Simulation summary

According to r2SCAN, a pair made of a Zr-for-Si substitution and a Si-site vacancy (Zr_{Si}–V_{Si}) in alpha-quartz SiO2 (P3_221) (minimum-energy configuration at every charge state) (remark: depends on the cell's size; not checked against measurements) has a pressure coefficient of the (0/-1) charge transition level with respect to the valence band edge of 35 meV/GPa and a rate of change with pressure of EC − ET for the (0/-1) level of 58 meV/GPa.